With HSE, we obtain for $\mathrm{P_{N}}$ in β-N$_{4}$Si$_{3}$ (charge +1, spin 1/2, on the N site with 3 Si at a mean 1.73 Å, about C3h symmetry, nucleus: Si with 3 N at 1.70 to 1.71 Å and 1 P at 2.12 Å, 2.12 Å from the atom with the most spin, mean of 3 alike) (remark: this charge is never the stable one) a net spin on the atom (in its Voronoi cell) of 0.010 electrons, a net s spin on the atom (in its PAW sphere) of -0.002 electrons, a net p spin on the atom (in its PAW sphere) of -0.006 electrons and a net d spin on the atom (in its PAW sphere) of 0.004 electrons.

With RPBE, we obtain for the Σ17 [1-10] symmetric tilt boundary with (223) boundary planes in CsCl-type RhAl (remark: not checked against measurements) a work of separation of 2.57 J/m².

With r2SCAN with HSE06 band edges, we obtain for $\mathrm{Ge_{Hf}}$ in ordered Hf$_{0.5}$Zr$_{0.5}$O$_{2}$ (Cmmm) a highest stable charge of 1 e and a lowest stable charge of -2 e.

Calculations on gaseous ZnH(OtBu) (name: (tert-butoxo)hydridozinc) with ωB97M-V//ωB97X-D3(BJ) (remark: not checked against measurements) yield a vertical ionization energy of 9.32 eV and an adiabatic ionization energy of 8.89 eV.

With PBEsol ΔSCF on r2SCAN+rVV10 geometries, we obtain for an O atom (bonded to 2 C) of gaseous tetrahydrofuran (THF) (isolated molecule) a core-level O 1s binding energy (from the vacuum level, calibrated to one measured line) of 538.11 eV and a core-level O 1s binding-energy shift (relative to O bonded to 2 H in gaseous H2O) of -1.79 eV.

Calculations on SiH4 adsorbed on Si-terminated CoSi2(111) precovered with 3.6 CO per nm² (1.12 nm² cell) with rev-vdW-DF2 yield a Si-H bond length within the adsorbate of 1.49 Å.

With scalar-relativistic r2SCAN, we obtain for a pair of neutral Br and Te atoms in vacuum (lowest electronic state found) an energy of the next electron configuration found above the lowest (0.8 Å apart) of 0.85 eV.

With transition-state theory on rev-vdW-DF2//r2SCAN+rVV10, we obtain for MoOCl4 adsorbed on a full inhibitor layer of pyridine (bound by pyridine → C5H4N* + ½ H2; 4.6 per nm²) on bare molybdenum(110) (1.54 nm² cell) (remark: not checked against measurements; each molecule is taken to wait as the bound ion; the adsorbed precursor is ionized, so this holds only at about one per cell; with estimated vibrations) a Arrhenius activation energy of molecular desorption (400 °C) of 2.25 eV, a log10 of the rate constant of molecular desorption in s⁻¹ (250 °C) of -5.1, a log10 of the rate constant of molecular desorption in s⁻¹ (400 °C) of -0.3 and a log10 of the rate constant of molecular desorption in s⁻¹ (550 °C) of 2.8.

Calculations on Mo(C6H6)2 adsorbed on a full inhibitor layer of aniline (bound by aniline → C6H6N* + ½ H2; 2.0 per nm²), less one molecule per cell, on bare tungsten(110) (1.48 nm² cell) with r2SCAN+rVV10 yield a shortest distance from the molecule's C to the surface's W of 2.18 Å, a shortest distance from the molecule's Mo to the surface's W of 2.55 Å, a height of the precursor's Mo above the undisturbed layer's top heavy atom of -0.3 Å and a net Bader charge of the adsorbed molecule of -2.06 e.

With binary-encounter-Bethe (BEB) theory on Hartree-Fock orbitals with an ωB97M-V threshold, we obtain for gaseous nPrSH (name: 1-propanethiol) (remark: not checked against measurements) an electron energy at the peak of the ionization cross section of 70 eV.

Calculations on OH⁻-induced Si–N bond scission at the Si(OH)$_{2}$-NH unit of the silicon nitride model ring Si(OH)$_{2}$NH(SiH$_{2}$NH) in water (3 further explicit waters, etchant at 1 mol/L, an alternative to the lowest path found, direct path with no adduct) with DLPNO-CCSD(T)/CBS//B3LYP-D4 plus ωB97M-V/SMD solvation (remark: this method missed its lab check; ωB97M-V's Si-N barriers are far below those from measured etch rates) yield a Gibbs energy barrier at 25 °C (largest rise from the reactants or any minimum reached first) of 55.8 kJ/mol.

Calculations on a Ga atom (bonded to 5 O; 3.55 Å from the defect) at interstitial H (charge -1; as a hydroxyl; nearest metals Ga at 2.4 Å, Ga at 2.7 Å, In at 2.7 Å, Ga at 2.9 Å and Ga at 3.6 Å) in amorphous oxide of In and Ga in the atomic ratio 1:5 with r²SCAN (remark: not checked against measurements; a learned potential made the glass; metals trap two of the electrons, and in HSE06 such forms are almost never as stable as charge +1; includes a lasting rearrangement of the glass; without the cell's charged background, about 0.2 eV higher per unit of positive charge; with the core hole its sign may differ) yield an initial-state Ga 1s binding-energy shift (relative to its element's mean in the defect-free film) of -0.16 eV and an initial-state Ga 1s binding-energy shift (relative to the same atom without the defect) of -0.02 eV.

Calculations on a C atom (bonded to H, C and N; 3.0 Å above the adsorbate-free surface's top heavy atom) of intact adsorbed imidazole on clean (100) surface of TiN (coverage 0.86 per nm²) with r2SCAN+rVV10 yield a bond length C-H of 1.08 Å, a bond length C-C of 1.37 Å and a bond length C-N of 1.37 Å.

With transition-state theory on optB88-vdW//r2SCAN+rVV10, we obtain for the reaction Ru(dmbd)(CO)3 → Ru(dmbd)(CO)2* + CO* (Ru(dmbd)(CO)3 = tricarbonyl(2,3-dimethylbutadiene)ruthenium) at a full inhibitor layer of pyridine (bound by pyridine → pyridine*; 2.5 per nm²) on bare ruthenium(0001) (1.57 nm² cell, gas at 10 Pa) (remark: not checked against measurements; from a constrained structure, not a true saddle; other bonds change too; the inhibitors move aside, over an unknown barrier; the rate leaves out the wait in a deeper state, so may be far too fast; the top may be a constrained point on the way into the layer; with estimated vibrations) a log10 of the net rate per site in s⁻¹, ignoring competing reactions (150 °C) of -11.0, a log10 of the net rate per site in s⁻¹, ignoring competing reactions (250 °C) of -9.4 and a log10 of the net rate per site in s⁻¹, ignoring competing reactions (350 °C) of -8.3.

Calculations on the gas-phase dissociative ionization e⁻ + Al(iPr)2 → Al(iPr) + iPr⁺ + 2 e⁻ with PBE0-D3(BJ)//ωB97X-D3(BJ) (remark: not checked against measurements) yield a thermochemical threshold energy at 0 K of 8.87 eV.

With r²SCAN, we obtain for an In atom (bonded to 6 O; 2.54 Å from the defect) at interstitial H (charge +1; as a hydroxyl; nearest metals Zn at 2.3 Å, Zn at 2.4 Å, Zn at 2.5 Å, In at 2.5 Å and In at 2.7 Å) in amorphous InGaZnO$_{4}$ (remark: such values missed their lab check, which had only other elements; a learned potential made the glass) a quadrupole coupling C_Q of ¹¹⁵In of 148 MHz and a field-gradient asymmetry η of 0.60.

With PBEsol (partly with r2SCAN force constants) + T-matrix and Boltzmann transport, we obtain for $\mathrm{C_{B}}$ in c-BP (charge +1, no free-carrier scattering, 1e20 defects/cm³) (remark: the same calculation in r2SCAN missed its lab check on dopants that give free carriers) a mean phonon-defect scattering rate (1.5 THz) of 0.0013 ns⁻¹, a mean phonon-defect scattering rate (2 THz) of 0.0043 ns⁻¹, a mean phonon-defect scattering rate (3 THz) of 0.025 ns⁻¹, a mean phonon-defect scattering rate (4 THz) of 0.095 ns⁻¹, a mean phonon-defect scattering rate (6 THz) of 0.98 ns⁻¹ and a mean phonon-defect scattering rate (8 THz) of 4.9 ns⁻¹.

With one-shot HSE06 on r2SCAN+rVV10 orbitals and geometries, we obtain for free-standing wz-ZnO(0001) (bulk space group P6_3mc, thickness of 6 cation layers) (2×2 cell, with 2 × (F⁻ added on the positive face and H⁺ added on the negative face) per 36 Å² cell) (remark: not checked against measurements; rough, as the bare film leaves this phase) an energy change from the bare film (per pair of charges put on the faces, taking up HF, negative if favorable) of -3.150 eV.

Calculations on an N atom (bonded to 3 Si at 1.72 to 1.75 Å; 0.0 Å from the defect's centre; 0.2 Å into the Si from the interface) at an N dangling bond (backed by two Si) (charge 0; spin moment 1 μB; 0.2 Å into the Si from the interface) in a stack of nitrided Si(110)/SiO$_{2}$ stack with PBEsol ΔSCF on HSE06 geometries (remark: atoms' shifts narrowly missed their lab check; one small model of the interface; the defect has rebonded away from its first site) yield an initial-state part of the N 1s shift (relative to the same atom without the defect) of 0.62 eV and a final-state (screening) part of the N 1s shift (relative to the same atom without the defect) of -0.54 eV.

Calculations on the reaction Si-H* + Mo(PhEt)2 → Si-Mo(PhEt)(PhEt·H)* (Mo(PhEt)2 = bis(ethylbenzene)molybdenum) on Si(100)-(2×1), with one H on each dimer atom (1.18 nm² cell, gas at 10 Pa) with transition-state theory on rev-vdW-DF2//r2SCAN+rVV10 (remark: this method missed its lab check on sticking probabilities; a lower path may exist; a structure isn't fully relaxed; an electron probably moves on adsorption; crowded by its periodic images; the saddle may be that of another motion) yield a log10 of the forward rate per site in s⁻¹, ignoring the reverse reaction (250 °C) of -8.6.

With r²SCAN, we obtain for Sn on Ti's site at the I2 stacking fault on (0001) in Ti (P63/mmc) (remark: this method missed its lab check; this method probably overstates the magnetism) a change in the fault energy per 1% of sites (estimated for a dilute random solution) of -32.1 mJ/m².

Calculations on La/F co-doped o-Hf$_{0.5}$Zr$_{0.5}$O$_{2}$ (nonpolar Pbcn, La on 12.5% of cation sites, F on 6.25% of anion sites) (stress-free, one quasi-random Hf14Zr14La4O60F4 cell) with r2SCAN+rVV10 (remark: not checked against measurements) yield an energy relative to the polar Pca21 phase of 51.4 meV per formula unit.

Calculations on the etch step (*O)2SiF2 + HCl(g) → (*O)SiClF2 + *OH (HCl breaking the Si-O back bond; once the site has reacted with 1 HF) on α-cristobalite SiO2(101) with 4.9 single silanols per nm² (1.63 nm² cell) with HSE06-D3(BJ)//r2SCAN+rVV10 (remark: r2SCAN+rVV10 missed its lab check on barriers) yield an activation barrier (from the adsorbed state) of 1.65 eV, a transition-state energy (relative to the separated reactants) of 1.15 eV and a reverse barrier of 0.93 eV.

With HSE, we obtain for $\mathrm{Hf_{Al}}$ in theta-Al$_{2}$O$_{3}$ (in its lowest form at each charge) (remark: not checked against measurements) a relaxation volume (charge -1, Fermi level at the valence band top) of 13.1 Å³, a relaxation volume (charge -1, Fermi level at the conduction band bottom) of 5.8 Å³, a slope of the formation energy with tensile biaxial strain in the (001) plane (charge -1, Fermi level at the valence band top) of -285 meV/% and a slope of the formation energy with tensile strain under uniaxial stress along [100] (charge -1, Fermi level at the valence band top) of -102 meV/%.